Simulation summary

[harmonic transition-state theory on rev-vdW-DF2] the reaction Co(acac)* + H* → Co* + Hacac* on Si-terminated CoSi2(111), Hacac: acetylacetone (enol), acac: acetylacetonate (remark: this method missed its lab check on barriers): log10(k_f/s⁻¹) at 200 °C, per site at unit coverages = 3.5, log10(k_f/s⁻¹) at 300 °C, per site at unit coverages = 5.5, log10(k_f/s⁻¹) at 400 °C, per site at unit coverages = 6.9, common logarithm of the rate constant of the back reaction in s⁻¹ per site, at 300 °C and unit coverages = 10.0
[r²SCAN-D4/SMD//B3LYP-D4 with no outer waters] aqueous half-reaction [Sn(H2PO4)(OH)3(H2O)2] + 2 H⁺ + 2 e⁻ ⇌ [Sn(HPO4)(H2O)3] + 2 H2O, ligand, in any protonation state: phosphate (remark: the same calculation in ωB97M-V/SMD missed its lab check; the method's mean absolute error on like measurements is 0.26 V): standard reduction potential vs. SHE = 0.26 V
[B2GP-PLYP-D3(BJ)//ωB97X-D3(BJ)] reaction WO₂S(g) + e⁻ → WO₂⁺(g) + S⁻(g) + e⁻ (remark: not checked against measurements): thermodynamic threshold (T = 0 K) = 11.23 eV
[r²SCAN on HSE06 geometries] α-Al2O3 (R-3c), N on O's site, charge +2, spin 1/2, about C1 symmetry, nucleus: O with 4 Al at 1.88 to 2.08 Å, 2.52 Å from the atom with the most spin (remark: in a test radical the isotropic part was over 25% off the all-electron value): isotropic ¹⁷O hyperfine constant A_iso = -10.0 MHz, ¹⁷O anisotropic hfi parameter (A∥ − a)/2 = -8.61 MHz
[rev-vdW-DF2] Ni lattice-matched in-plane to an Cu(110) substrate (remark: the same calculation in r2SCAN+rVV10 missed its lab check on wetting): energy per atom to add ML 1, referenced to strain-free bulk metal (negative if wetting) = 0.49 eV, layer-resolved formation energy per atom, ML 2, relative to unstrained bulk metal = -0.01 eV, layer-resolved formation energy per atom, ML 3, relative to unstrained bulk metal = 0.05 eV, excess surface energy of the monolayer-covered substrate over the bare substrate, bulk-metal reference = 0.86 J m-2, energy per atom to bury the first monolayer beneath the top substrate layer = -0.35 eV
[HSE06 on r²SCAN+rVV10 geometries] vacancy-compensated Sc-doped ZrO₂ in the antipolar Pbca structure, 6.25% Sc on cation sites, 1.56% V_O on O sites, in-plane lattice fixed to the polar phase's (111) plane at -3% biaxial strain, most stable orientation of this phase, one Zr₃₀Sc₂O₆₃ special quasirandom structure (remark: not checked against measurements): calculated E_gap (counting any defect levels) = 4.83 eV
[r²SCAN] amorphous InGaZnO4 of low density (5.24 g/cm³), Zn atom (bonded to 4 O; to 5 O without the defect; 3.69 Å from the defect) at interstitial H (charge +1; as a hydroxyl; nearest metals In at 2.4 Å, In at 2.6 Å, Ga at 2.9 Å, Ga at 3.0 Å and Zn at 3.2 Å) (remark: such values missed their lab check; a learned potential made the glass): ⁶⁷Zn NMR quadrupolar coupling parameter C_Q = 15.3 MHz, quadrupolar asymmetry parameter η_Q = 0.76
[HSE] O-vacancy defect near the interface of an amorphous SiO₂ film on amorphous InGaZnO₄, z = 0.3 Å into a-SiO₂ (z = 0 at interface 1), bonding neighbors: 1 In, 1 Si, 1 Zn (remark: one site in one model): total spin magnetic moment (q = +1) = 1 μB, shortest distance between neighboring atoms across the vacancy, Si-Zn, charge state +1 = 2.85 Å, largest atomic Hirshfeld spin population, on Si, charge state +1 = 0.39 μB
[LAK + Boltzmann transport with a constant relaxation time] Sc₂RuSi₂ (C2/m, No. 12), crystal structure from r²SCAN, cell edges b, c, a in order of increasing length (remark: the same calculation in r2SCAN missed its lab check on Hall coefficients for a constant mean free path; a component's sign depends on the scattering that is assumed; so anisotropic that a polycrystal's value can lie far from the mean): orientationally averaged weak-field ordinary Hall coefficient at 295 K = 7.74 ×10⁻¹⁰ m³/C
[RPBE//rev-vdW-DF2] dissociation of Mo(NH)Br₄* into MoBr₄* and NH* on Mo/N-terminated β-Mo₂N(001) (remark: further bonds break past the saddle): E_a from the adsorbed reactant = 1.31 eV
[rev-vdW-DF2//r²SCAN+rVV10] Cu(111) with an adatom, reaction Cu(tfac)* → Cu(tfac)(g) (tfac = trifluoroacetylacetonate) at the added Cu atom (originally bonded to 3 Cu), 1.37 nm² cell (remark: not checked against measurements): desorption energy of the etching product = 2.19 eV
[r²SCAN+rVV10] bare C54-TiSi2(001), surface Si atom (bonded to 2 Si and 4 Ti, and to Pt of the adsorbate; level with the adsorbate-free surface's top heavy atom; one of 2 alike) beside reacted Pt(MeCp)Me3 (split into C3H9Pt (on Si and Ti) and C6H7 (on Ti)), coverage 0.64 per nm² (remark: the thin slab distorts; the surface is metastable, as it has a lower form; other products may be lower): shortest Si–Si bond = 2.48 Å, max. Si-Si bond distance = 2.60 Å, distance from Si to its nearest bonded Ti neighbour = 2.55 Å, longest Si–Ti bond length = 2.87 Å, silicon–platinum bond distance to the adsorbate = 2.47 Å
[rev-vdW-DF2//r²SCAN+rVV10] Pt(MeCp)Me3 adsorbed on Si(100)-(2×1), with one OH and one H on each dimer, and every OH on the same side of the row, undissociated, 0.85 molecules/nm² (remark: not checked against measurements): E_ad (negative values indicate attraction to the surface) = -0.58 eV
[r²SCAN] gadolinium-doped Hf₀.₅Zr₀.₅O₂ in the polar Pca2_1 phase, Gd on 6.25% of cation sites with compensating V_O on 1.56% of O sites, (001) thin film, in-plane biaxial strain +1%, one Hf₁₅Zr₁₅Gd₂O₆₃ quasirandom supercell, homogeneous ferroelectric switching along the Pbcm path in which O²⁻ penetrates the cation planes (remark: not checked against measurements): ferroelectric switching energy barrier = 161.4 meV per formula unit, energy difference between the reversed and initial states at fixed dopant positions = 4.7 meV per formula unit, spontaneous polarization P_s (half the switched charge along c) = 69.0 μC cm⁻²
[RPBE//r²SCAN+rVV10] bare (100) face of TiN, reaction SiMe(NMe2)3 → SiMe(NMe2)2* + NMe2* (SiMe(NMe2)3 = tris(dimethylamino)(methyl)silane), surface cell area 1.16 nm² (remark: r2SCAN+rVV10 missed its lab check on barriers): activation barrier from the adsorbed state = 1.07 eV, apparent activation energy relative to the separated reactants = 2.36 eV
[r²SCAN on r²SCAN+rVV10 geometries] Mo(110) with one threefold-site O atom per two top-layer Mo atoms (2×1 periodicity), surface Mo atom (bonded to H, O and 10 Mo; 1.1 Å below the adsorbate-free surface's top heavy atom) beside intact adsorbed GeH4, areal coverage of 0.89 per square nanometer (remark: at best metastable, as a reacted form is lower): Bader atomic charge q(Mo) in the electronic ground state = 0.42 e, final-state Bader charge of Mo, including the core-hole charge = -0.02 e
[LAK] stage-1 potassium graphitide, structure optimized with r2SCAN, axes chosen so that c > b > a: specific Sharvin conductance, (111) plane = 0.425 ×10¹⁵ S/m²
[PBE0-D3(BJ)] gas-phase reaction SiCl3OCH(CH3)2 → SiCl3OCHCH3 + CH3 (remark: not checked against measurements): enthalpy change for the reaction at 298 K = 359.7 kJ mol⁻¹, ΔS at 298 K and 1 bar = 187 J/(mol K)
[r²SCAN + spin-orbit coupling + Boltzmann transport with a constant relaxation time] LuPd₂Si₂ (I4/mmm, No. 139), after r2SCAN structural relaxation (remark: the same calculation in r2SCAN missed its lab check on Hall coefficients for a constant mean free path): ordinary R_H at 295 K (H ∥ a, low-field limit, negative if electron-like) = 0.919 ×10⁻¹⁰ m³/C, normal Hall coefficient at 295 K in a weak magnetic field parallel to c (negative for n-type conduction) = -0.851 ×10⁻¹⁰ m³/C, orientationally averaged weak-field ordinary Hall coefficient at 295 K = 0.329 ×10⁻¹⁰ m³/C
[ωB97M-V//ωB97X-D3(BJ)] gas-phase dissociation AlH2(SiMe3)⁺ → AlH(SiMe3)⁺ + H (remark: not checked against measurements): ΔE of dissociation at 0 K = 1.45 eV
[r²SCAN] amorphous In-Ga-Zn oxide (In:Ga:Zn = 5:1:3), O atom (bonded to 2 In and 1 Zn; to 2 In and 2 Zn without the defect; 2.92 Å from the defect) at an O vacancy holding two H (charge 0; as two H on metals; the missing O was bonded to 3 In and 1 Zn; nearest metals In at 1.9 Å, In at 2.5 Å, In at 2.5 Å, Zn at 2.6 Å and In at 3.6 Å) (remark: not checked against measurements; a learned potential made the glass; with the core hole its sign may differ): initial-state oxygen 1s core-electron binding energy minus its mean value in the film without defects = -0.64 eV, ΔE_B(O 1s, initial state) with respect to the same site in the defect-free cell = -0.50 eV
[vdW-DF2] (CH3)2AlCl adsorbed on unterminated Co(0001), undissociated, 1.19 molecules/nm² (remark: the same calculation in r2SCAN+rVV10 missed its lab check; partly dissociated, with a bond stretched by over 18%; counts from the monomer, though the vapour can be largely dimers; at best metastable, as a reacted form is lower in r2SCAN+rVV10): E_ad (negative values indicate attraction to the surface) = -0.74 eV
[PBEsol ΔSCF on HSE06 geometries] amorphous Al₂O₃ film on amorphous InGaZn₄O₇, Al atom (bonded to 5 O at 1.83 to 1.94 Å; 3.7 Å from the defect's centre; 3.6 Å into the amorphous Al2O3 from the interface) at an O vacancy with added 2 H (charge +2; 0.1 Å into the amorphous Al2O3 from the interface) in a stack (remark: atoms' shifts narrowly missed their lab check; one small model of the interface; includes a wider rearrangement of the stack; atoms move off their sites; the frozen core made Al's shifts 12% off in test molecules): ΔE_B(Al 2p) referenced to the average line position inside the a-Al₂O₃ layer without the defect = 1.44 eV, Al 2p initial-state shift with respect to the average binding energy in the interior of the amorphous Al₂O₃ without the defect = 1.49 eV, final-state contribution to the Al 2p core-level shift relative to the mean line inside defect-free amorphous Al₂O₃ = -0.05 eV
[GGA-PBEsol] perovskite (BaTiO₃)_8 containing 1 substitutional Zr at Ti positions, sp. gr. R3m, zero-stress lattice held fixed, one domain at 0 K, pseudocubic a, b, c from shortest to longest (remark: the same calculation in r2SCAN+rVV10 missed its lab check; the cell is polar, so this may be a frozen ferroelectric's response): average static dielectric constant = 44.9, static dielectric constant along a = 44.9, b-axis static dielectric constant = 44.9, static dielectric constant along c = 44.9